{"compound": "AlSb (F-43m) with Si replacing 1.56% of the Sb atoms (2.7×10²⁰ cm⁻³)", "system": "periodic array of neutral dopants, at the undoped r2SCAN+rVV10 lattice, no spin-orbit coupling", "method": "TASK on r2SCAN geometries", "remark": "the same calculation in HSE06 missed its lab check", "hole optical effective mass [m_0]": 0.400, "intraband plasma frequency [eV]": 0.960}
{"compound": "Be-substituted cubic BN (F-43m) ([Be] = 1.3×10²¹ cm⁻³, 1.56% of B sites)", "system": "periodic array of neutral dopants, at the undoped r2SCAN lattice, no spin-orbit coupling", "method": "TASK on r2SCAN geometries", "remark": "the same calculation in HSE06 missed its lab check", "hole optical effective mass [m_0]": 0.727, "intraband plasma frequency [eV]": 1.59}
{"compound": "hexagonal 2H-WSe2 (P63/mmc) with Se sites 2.08% occupied by P (6.7×10²⁰ dopants/cm³)", "system": "bulk layered crystal, periodic array of neutral dopants, at the undoped r2SCAN+rVV10 lattice, no spin-orbit coupling", "method": "r2SCAN on r2SCAN+rVV10 geometries", "remark": "the same calculation in HSE06 missed its lab check; the sampled k-points may miss some valleys", "hole optical effective mass [m_0]": 0.909, "intraband plasma frequency [eV]": 1.01}